r2SCAN+rVV10 predicts that tin-doped ZrO₂ in the polar Pca2_1 phase, Sn on 6.25% of cation sites ((111) epitaxial film, 0% biaxial strain, alloy modeled by one Zr₃₀Sn₂O₆₄ SQS) has a mean Sn charge state from Bader partitioning, positive for electron loss of 2.60 e, a mean Zr charge state from Bader partitioning, positive for electron loss of 2.69 e and a mean O charge state from Bader partitioning, positive for electron loss of -1.34 e.